Computed values

Crystal & Symmetry & Case & Method & Result \\
\hline
AgCu$_{2}$Mg$_{3}$ & No. 123 & - & optB88-vdW & density of states within about 0.4 eV of the Fermi level 0.301 states/eV per atom \\
AlFe$_{2}$GaIr$_{4}$ & No. 123 & neutral gallium-on-iridium antisite (Ga$_{\mathrm{Ir}}$), cell size N$_{atoms}$ = 32 & r²SCAN & density of states within about 0.4 eV of the Fermi level 0.570 states/eV per atom; spin polarisation near the Fermi level -44.74 %; net spin moment of the cell 35.21 μB; largest spin moment on one atom 3.434 μB \\
BiSc$_{2}$Te & No. 166 & (11$\bar{2}$0) slab, film thickness 6.2 Å & BEEF-vdW & density of states within about 0.2 eV of the Fermi level 0.633 states/eV per atom \\
PdSr$_{2}$Zn & No. 160 & neutral zinc self-interstitial (Zn$_{\mathrm{i}}$), cell size N$_{atoms}$ = 28 & HSE06 & density of states within about 0.4 eV of the Fermi level 0.538 states/eV per atom \\